When the reaction Ru(tmm)(CO)3* → Ru(tmm)(CO)2* + CO* on Ru(0001) precovered with 7.5 H per nm² (1.59 nm² cell, tmm: trimethylenemethane) is calculated with harmonic transition-state theory on rev-vdW-DF2 (remark: this method missed its lab check on clean surfaces' barriers; no saddle, as the path falls straight to the products; may be too fast, as any rise to the separated fragments isn't counted), the log10(s_r) at 300 °C, with s_r the reactive sticking coefficient without blocking by the layer is 0.0. We ran harmonic transition-state theory on r2SCAN+rVV10//rev-vdW-DF2 on the bond-breaking step MoCl5* → MoCl4* + chlorine adatom on molybdenum (110) with a preadsorbed NH density of 10.7 nm⁻² (slab cell with a surface area of 1.12 nm²) (remark: the same calculation in rev-vdW-DF2 missed its lab check on clean surfaces' barriers; the barrier may be too high, as the path starts above the reactants' lowest state; the layer rearranges into a higher form than its reference, and a lower one may exist; may be too fast, as any rise to the separated fragments isn't counted) and found that its log10(s_r) at 300 °C, with s_r the reactive sticking coefficient without blocking by the layer is 0.0. We ran harmonic transition-state theory on RPBE//rev-vdW-DF2 on the reaction N2H4* → NH2NH* + H* on Rh(111) precovered with 1.3 acac per nm² (1.57 nm² cell, acac: acetylacetonate) (remark: any barrier to entering the layer is left out) and found that its log10(s_r) at 300 °C, with s_r the reactive sticking coefficient without blocking by the layer is -5.4. We ran harmonic transition-state theory on optB88-vdW//rev-vdW-DF2 on acac ligand detachment from Ir(acac)3* to give Ir(acac)2* + acac* on Ir(111) with O preadsorbed at 5.0 × 10¹⁴ atoms/cm² (1.61 nm² cell, acac: acetylacetonate) (remark: the same calculation in rev-vdW-DF2 missed its lab check on clean surfaces' barriers; any barrier to entering the layer is left out; DFT didn't follow the whole path; may be too fast, as any rise to the separated fragments isn't counted) and found that its log10(s_r) at 300 °C, with s_r the reactive sticking coefficient without blocking by the layer is -2.5. When the reaction Cu(dmap)2* → Cu(CH3N(CH3)CH2C(CH3)O)(dmap)* + H* on Al-terminated θ-CuAl2(001) precovered with 3.8 CH3 per nm² (1.83 nm² cell, dmap: 1-dimethylamino-2-propoxide) is calculated with harmonic transition-state theory on optB88-vdW//rev-vdW-DF2 (remark: the same calculation in rev-vdW-DF2 missed its lab check on clean surfaces' barriers; the barrier may be too high, as the path starts above the reactants' lowest state; the surface itself rearranges; the layer rearranges into a higher form than its reference, and a lower one may exist; the search may have missed a lower arrangement of the layer; may be too fast, as any rise to the separated fragments isn't counted), the log10(s_r) at 300 °C, with s_r the reactive sticking coefficient without blocking by the layer is 0.0.